Calculated properties

According to r2SCAN ΔSCF on r2SCAN+rVV10 geometries, a C atom (in C4H8O; bonded to 2 H and 2 C; one of 2 alike) of reacted butanal (turned into C5H11O (with CH3 from the slab, on Si)) on OSiMe3- and OH-terminated amorphous SiO2 (2.1 and 2.1 per nm², respectively) (coverage 0.69 × 10¹⁴ cm⁻²) (remark: its lab check passed, but had no case like this; one small patch, and a learned potential made the glass; the surface is metastable, as it has a lower form; other products may be lower) has a binding energy E_b of the carbon 1s level with respect to the vacuum level of the surface without adsorbates (calibrated to one measured line) of 289.31 eV.